HSE06+SOC run on CeLi2P2 (P-3m1, trigonal) (remark: The electrons are so heavy that they may hop rather than move in bands, which the calculation assumes) finished: thermopower S (undoped, a direction, 900 K) = 725 uV/K, intrinsic S_cc(900 K) = 844 uV/K
DFT (r2SCAN) run on In4GeS4 (Pa-3, cubic), neutral In vacancy (VIn), site 24d at 0.04 0.56 0.73, In-rich (remark: ends as Ge on In's site beside a vacancy of Ge) finished: formation enthalpy = 3.12 eV
r2SCAN+SOC run on GaRu3Sc2 (R-3m, rhombohedral) finished: MAE density = 0.45 MJ/m³, magnetocrystalline energy = 0.092 meV per magnetic atom, anisotropy field B_a = 5.0 T, hardness parameter κ = 3.33, BH_max limit = 10 kJ/m³
r2SCAN+rVV10 with HSE06 band edges run on cubic PbTe(100)/trigonal CaSb2O6(10-12) junction (remark: this method missed its lab check) finished: band offset CBM(PbTe) − CBM(CaSb2O6) = -1.20 eV
r2SCAN with HSE06 band edges run on BaAlNbO5 (C2/c), Nb on Al's site, in the growth that favours it most (remark: further charges may be stable) finished: defect formation energy at the valence band maximum (q = +2) = -7.19 eV, defect formation energy at the valence band maximum (q = +1) = -3.42 eV
DFT (r2SCAN) run on In2MgSc9 (P4/mmm, tetragonal) finished: mean Bader effective charge Q_B of Mg = -0.71 e
GW (G0W0@r2SCAN) run on GaZnAgSe3 (Cm, monoclinic) finished: calculated band-gap energy = 1.43 eV
r2SCAN+U run on U2Gd3O10 (Cm, monoclinic) finished: net magnetization = 0.40 μB per atom
HSE06+SOC run on SnNS (P2_1/c, monoclinic), conduction-band electrons finished: (S²σ/τ)_max at T = 900 K = 97 ×10¹⁰ W/(m K² s)
DFT (r2SCAN) run on PtNbTa6 (Amm2, orthorhombic) finished: (V_xx − V_yy)/V_zz at the Nb site = 0.49, main component V_zz of the EFG tensor at Pt = -4.34 ×10²¹ V/m², (V_xx − V_yy)/V_zz at the Pt site = 0.85
r2SCAN+SOC run on Fe2MnGe3 (Cmmm, orthorhombic) finished: MAE density = 0.44 MJ/m³, magnetocrystalline energy = 0.082 meV per magnetic atom
DFT (r2SCAN) run on AuAgTiHf (P4mm, tetragonal), 197Au Mössbauer resonance finished: ΔE_Q(Au) = -1.98 mm/s, main component V_zz of the EFG tensor at Au = -18.7 ×10²¹ V/m², (V_xx − V_yy)/V_zz at the Au site = 0.00
OFR2, Reuss's bound, as under hydrostatic pressure run on rhombohedral germanium telluride finished: compression modulus = 36 GPa; vs lab value: bulk modulus 49.9 GPa
DFT (r2SCAN) run on AlRh4Fe2Mg (P4/mmm, tetragonal) finished: lowest plasmon excitation energy = 16.76 eV, energy width ΔE of the hyperbolic window = 0.00 eV
r2SCAN+SOC run on Fe2Se (Cmcm) finished: MAE density = 0.62 MJ/m³, magnetocrystalline energy = 0.097 meV per magnetic atom
r2SCAN+SOC run on MnTa4Ge (P4/mcc, tetragonal) finished: local orbital moment on Mn for spin quantisation along the c axis = -0.017 Bohr magnetons
DFT (r2SCAN) run on VLiK2O4 (C2/m, monoclinic), at 300 K finished: κ_L = 1.3 W m⁻¹ K⁻¹, lattice contribution to thermal conductivity in the isotopically pure limit = 1.3 W m⁻¹ K⁻¹, thermal diffusivity of the lattice = 0.59 mm²/s, anharmonic linewidth/frequency (heat-capacity-weighted, %) = 4.6
DFT (r2SCAN) run on IrRu3O8 (Immm, orthorhombic) finished: main component V_zz of the EFG tensor at Ir = -19.9 ×10²¹ V/m², (V_xx − V_yy)/V_zz at the Ir site = 0.87, abs(C_Q) for Ir = 392 MHz, highest NQR transition frequency for Ir = 220 MHz
r2SCAN+SOC run on Al3ScC3 (P6_3/mmc, hexagonal), p-type carriers (remark: The undoped crystal's own electrons and holes change the coefficient by 10 μV/K or more up to 10¹⁹ per cm³ at 600 K and up to 10²⁰ at 900 K, and the second set's often at heavier doping and lower temperature too. Those values, of which some even have their sign reversed, hang on the gap, and on giving electrons and holes the same relaxation time. r2SCAN usually makes a gap too narrow. HSE06 gives these bands a gap of 0.74 eV) finished: Seebeck coefficient (1e+21 cm⁻³ doping, 300 K) = 34 uV/K
hybrid DFT (HSE06) run on Np3ZnTl2O12 (C2/m, monoclinic) finished: largest sphere-integrated Np moment magnitude = 0.97 Bohr magnetons
r2SCAN+SOC run on VMn3Se8 (R-3m, rhombohedral) finished: local orbital moment on Mn for spin quantisation along the c axis = 0.029 Bohr magnetons, μ_orb of Mn (spins ∥ a) = 0.027 Bohr magnetons
r2SCAN+U run on BaEuZnTe3 (Cmcm) finished: Θ_CW = -2.3 K
r2SCAN+SOC run on CoIr (Pnma) finished: MAE density = 0.57 MJ/m³, magnetocrystalline energy = 0.089 meV per magnetic atom, anisotropy field B_a = 1.5 T, hardness parameter κ = 0.87, BH_max limit = 186 kJ/m³
DFT (r2SCAN) run on CeCo4B4-type Rh4DyB4 finished: energy width ΔE of the hyperbolic window = 0.00 eV
DFT (r2SCAN) run on IrY6Se5 (C2/m, monoclinic) finished: main component V_zz of the EFG tensor at Ir = 16.9 ×10²¹ V/m², (V_xx − V_yy)/V_zz at the Ir site = 0.52, abs(C_Q) for Ir = 334 MHz, highest NQR transition frequency for Ir = 174 MHz
r2SCAN+U+rVV10 shifted to the HSE06 gap run on Ti2LiCl6 (C2/m, monoclinic) finished: coefficient of direct absorption for 589 nm light = 1.4 per μm, ideal PCE at 0.5 μm absorber thickness (direct transitions only) = 25.0 %
r2SCAN+SOC run on VNi9Si2 (P4/mmm) finished: MAE density = 0.011 MJ/m³, magnetocrystalline energy = 0.0083 meV per magnetic atom
r2SCAN+rVV10 run on Au2BiSb (R-3m), 197Au Mössbauer spectrum finished: ΔE_Q(Au) = 0.10 mm/s, main component V_zz of the EFG tensor at Au = 0.90 ×10²¹ V/m², (V_xx − V_yy)/V_zz at the Au site = 0.00
r2SCAN+rVV10 with HSE06 band edges run on cubic PbSe(111)/hexagonal BN(0001) junction (remark: this method missed its lab check) finished: band offset CBM(PbSe) − CBM(BN) = -2.56 eV
DFT (r2SCAN) run on Mg3Al2Si3O12 (Ia-3d), at 300 K finished: ω at 50% κ_ph accumulation (100 nm grains) = 101 cm⁻¹, ω at 90% κ_ph accumulation (100 nm grains) = 473 cm⁻¹
r2SCAN with HSE06 band edges run on AlGaO3 (Pna2_1, orthorhombic), substitutional Mg on the Ga site (MgGa), site 4a at 0.18 0.84 0.19, in the growth that favours it most (remark: further charges may be stable) finished: defect formation energy at the valence band maximum (q = 0) = 1.34 eV
HSE06+SOC run on Cu2CsICl2 (P2_1/m, monoclinic), p-type carriers finished: Seebeck coefficient (1e+18 cm⁻³ doping, 600 K) = 694 uV/K, Seebeck coefficient (1e+19 cm⁻³ doping, 600 K) = 495 uV/K, Seebeck coefficient (1e+20 cm⁻³ doping, 600 K) = 298 uV/K, Seebeck coefficient (1e+21 cm⁻³ doping, 600 K) = 107 uV/K